[r2SCAN] Rh2PrP2 [P4/nmm, #129] (remark: 4f levels left out): calculated band gap = 0.00 eV
[HSE06] Ag6GeO8S [I41/amd, #141]: calculated band gap = 0.79 eV